Q: What does DFT (LDA) give for polar Pca2₁ Hf0.5Zr0.5O2 with anion-site N at 9.38% and charge-compensating O vacancies at 4.69% of the O sites (relaxed lattice parameters and positions (zero stress), one Hf16Zr16O55N6 SQS, no configurational averaging) (remark: not checked against measurements; the polar phase is strongly distorted; a more distorted form of the stress-free polar phase is lower)?
A: The B_VRH is 230 GPa and the shear modulus (Voigt–Reuss–Hill average) is 93 GPa.

Task: estimate the DFT-r2SCAN result for charge-compensated Gd/Si co-doped polar orthorhombic HfO2 (Pca2_1) with Gd on 12.5% and Si on 6.25% of cation sites and vacancies on 3.12% of O sites (relaxed lattice parameters and positions (zero stress), one Hf26Gd4Si2O62 SQS, no configurational averaging) (remark: not checked against measurements; the polar phase is strongly distorted).
Answer: B_VRH 151 GPa and shear modulus (Voigt–Reuss–Hill average) 71 GPa

Q: What does DFT (LDA) give for the polar Pca2₁ phase of HfO2 with 3.12 cat.% Ba and 6.25 cat.% Nb (relaxed lattice parameters and positions (zero stress), one Hf29Nb2BaO64 SQS, no configurational averaging) (remark: not checked against measurements)?
A: The B_VRH is 222 GPa and the shear modulus (Voigt–Reuss–Hill average) is 111 GPa.

Task: estimate the r2SCAN+rVV10 result for tetragonal (P42/nmc) HfO2 with La on 6.25% of the cation sites and F on 3.12% of the anion sites (stress-free, one quasi-random Hf30La2O62F2 cell) (remark: not checked against measurements; the tetragonal cell is distorted, and is tetragonal only on average).
Answer: B_VRH 187 GPa and shear modulus (Voigt–Reuss–Hill average) 42 GPa

Q: What does DFT-PBEsol give for polar orthorhombic (Pca21) HfO2 with Nd on 6.25% of the cation sites and compensating vacancies on 1.56% of the O sites (stress-free, one quasi-random Hf30Nd2O63 cell) (remark: not checked against measurements)?
A: The B_VRH is 206 GPa and the shear modulus (Voigt–Reuss–Hill average) is 102 GPa.

Q: What does DFT-r2SCAN give for polar orthorhombic (Pca21) Hf0.5Zr0.5O2 with Sc on 6.25% of the cation sites and W on 3.12% of the cation sites (stress-free, one quasi-random Zr15Hf14Sc2WO64 cell) (remark: not checked against measurements)?
A: The B_VRH is 199 GPa and the shear modulus (Voigt–Reuss–Hill average) is 108 GPa.

Task: estimate the DFT-HSE06 result for charge-compensated Y/Ti co-doped polar orthorhombic ZrO2 (Pca2_1) with Y on 12.5% and Ti on 6.25% of cation sites and vacancies on 3.12% of O sites (relaxed lattice parameters and positions (zero stress), one Zr26Y4Ti2O62 SQS, no configurational averaging) (remark: not checked against measurements; the polar phase is strongly distorted).
Answer: B_VRH 202 GPa and shear modulus (Voigt–Reuss–Hill average) 89 GPa

Task: estimate the DFT (LDA) result for charge-compensated Ga/Sc co-doped polar orthorhombic ZrO2 (Pca2_1) with Ga on 3.12% and Sc on 3.12% of cation sites and vacancies on 1.56% of O sites (relaxed lattice parameters and positions (zero stress), one Zr30GaScO63 SQS, no configurational averaging) (remark: not checked against measurements).
Answer: B_VRH 219 GPa and shear modulus (Voigt–Reuss–Hill average) 98 GPa

Task: estimate the r2SCAN+rVV10 result for monoclinic (P21/c) Hf0.5Zr0.5O2 with Ga on 12.5% of the cation sites and Ta on 12.5% of the cation sites (stress-free, one quasi-random Hf12Zr12Ga4Ta4O64 cell) (remark: not checked against measurements).
Answer: B_VRH 202 GPa and shear modulus (Voigt–Reuss–Hill average) 86 GPa

Q: What does DFT-HSE06 give for Pca2_1 HfO2:Ta with 12.5% Ta and 3.12% charge-compensating vacancies, both on the cation sublattice (relaxed lattice parameters and positions (zero stress), one Hf27Ta4O64 SQS, no configurational averaging) (remark: not checked against measurements)?
A: The B_VRH is 196 GPa and the shear modulus (Voigt–Reuss–Hill average) is 110 GPa.

Q: What does r2SCAN+rVV10 give for monoclinic ZrO2, space group P21/c, doped with scandium (6.25% of cation sites) and containing 1.56% compensating oxygen vacancies (relaxed lattice parameters and positions (zero stress), one Zr30Sc2O63 SQS, no configurational averaging) (remark: not checked against measurements)?
A: The B_VRH is 182 GPa and the shear modulus (Voigt–Reuss–Hill average) is 90 GPa.

Q: What does r2SCAN+rVV10 give for t-ZrO2 (space group P42/nmc) co-doped with 6.25% Gd and 3.12% Ge on cation sites plus 1.56% compensating V_O per O site (relaxed lattice parameters and positions (zero stress), one Zr29Gd2GeO63 SQS, no configurational averaging) (remark: not checked against measurements)?
A: The B_VRH is 202 GPa and the shear modulus (Voigt–Reuss–Hill average) is 71 GPa.

Q: What does DFT-r2SCAN give for orthorhombic HfO2 (Pca21, No. 29) with 6.25% of its cations replaced by Y, one (001) cation plane being filled before the adjacent one is started, and 1.56% of its O sites left vacant to balance the charge (relaxed lattice, Hf30Y2O63 simulation cell) (remark: not checked against measurements)?
A: The B_VRH is 215 GPa and the shear modulus (Voigt–Reuss–Hill average) is 109 GPa.

Q: What does DFT (LDA) give for charge-compensated La/Al co-doped polar orthorhombic HfO2 (Pca2_1) with La on 6.25% and Al on 6.25% of cation sites and vacancies on 3.12% of O sites (relaxed lattice parameters and positions (zero stress), one Hf28La2Al2O62 SQS, no configurational averaging) (remark: not checked against measurements; the polar phase is strongly distorted)?
A: The B_VRH is 205 GPa and the shear modulus (Voigt–Reuss–Hill average) is 82 GPa.

Q: What does DFT-PBEsol give for titanium-doped Hf0.5Zr0.5O2 in the polar Pca2_1 phase, Ti on 9.38% of cation sites (relaxed lattice parameters and positions (zero stress), one Zr15Hf14Ti3O64 SQS, no configurational averaging) (remark: not checked against measurements)?
A: The B_VRH is 164 GPa and the shear modulus (Voigt–Reuss–Hill average) is 99 GPa.

Task: estimate the r2SCAN+rVV10 result for monoclinic (P21/c) ZrO2 with Ga on 6.25% of the cation sites and V on 6.25% of the cation sites (stress-free, one quasi-random Zr28Ga2V2O64 cell) (remark: not checked against measurements).
Answer: B_VRH 193 GPa and shear modulus (Voigt–Reuss–Hill average) 78 GPa

Q: What does r2SCAN+rVV10 give for monoclinic (P21/c) Hf0.5Zr0.5O2 with Ga on 6.25% of the cation sites, Sc on 6.25% of the cation sites and compensating vacancies on 3.12% of the O sites (stress-free, one quasi-random Hf14Zr14Ga2Sc2O62 cell) (remark: not checked against measurements)?
A: The B_VRH is 172 GPa and the shear modulus (Voigt–Reuss–Hill average) is 91 GPa.

Q: What does r2SCAN+rVV10 give for t-ZrO2:Al (P42/nmc) with 6.25% Al on the cation sublattice and 1.56% charge-compensating V_O on the O sublattice (relaxed lattice parameters and positions (zero stress), one Zr30Al2O63 SQS, no configurational averaging) (remark: not checked against measurements)?
A: The B_VRH is 181 GPa and the shear modulus (Voigt–Reuss–Hill average) is 62 GPa.

Q: What does DFT (LDA) give for charge-compensated Al/Si co-doped polar orthorhombic HfO2 (Pca2_1) with Al on 12.5% and Si on 6.25% of cation sites and vacancies on 3.12% of O sites (relaxed lattice parameters and positions (zero stress), one Hf26Al4Si2O62 SQS, no configurational averaging) (remark: not checked against measurements; uncertain, as one strain is very soft)?
A: The B_VRH is 201 GPa and the shear modulus (Voigt–Reuss–Hill average) is 77 GPa.

Task: estimate the DFT-PBEsol result for Ge-doped polar orthorhombic (Pca2_1) ZrO2 with Ge on 6.25% of cation sites, the dopants filling adjacent cation planes normal to the polar phase's c axis in turn (relaxed lattice, Zr30Ge2O64 simulation cell) (remark: not checked against measurements; uncertain, as one strain is very soft).
Answer: B_VRH 192 GPa and shear modulus (Voigt–Reuss–Hill average) 88 GPa

Task: estimate the DFT-r2SCAN result for polar orthorhombic (Pca21) HfO2 with Gd on 6.25% of the cation sites and compensating vacancies on 1.56% of the O sites (stress-free, one quasi-random Hf30Gd2O63 cell) (remark: not checked against measurements).
Answer: B_VRH 210 GPa and shear modulus (Voigt–Reuss–Hill average) 107 GPa

Q: What does r2SCAN+rVV10 give for Si-doped t-Hf0.5Zr0.5O2 (P42/nmc) with 6.25% cation substitution and 3.12% of O sites vacant, the vacancies left uncompensated (relaxed lattice parameters and positions (zero stress), one Hf15Zr15Si2O62 SQS, no configurational averaging) (remark: not checked against measurements; the tetragonal cell is distorted, and is tetragonal only on average)?
A: The B_VRH is 152 GPa and the shear modulus (Voigt–Reuss–Hill average) is 52 GPa.

Q: What does DFT-HSE06 give for germanium-doped ZrO2 in the polar Pca2_1 phase, Ge on 3.12% of cation sites (relaxed lattice parameters and positions (zero stress), one Zr31GeO64 SQS, no configurational averaging) (remark: not checked against measurements)?
A: The B_VRH is 195 GPa and the shear modulus (Voigt–Reuss–Hill average) is 100 GPa.

Q: What does DFT (LDA) give for silicon-doped HfO2 in the polar Pca2_1 phase, Si on 6.25% of cation sites (relaxed lattice parameters and positions (zero stress), one Hf30Si2O64 SQS, no configurational averaging) (remark: not checked against measurements; uncertain, as one strain is very soft)?
A: The B_VRH is 213 GPa and the shear modulus (Voigt–Reuss–Hill average) is 97 GPa.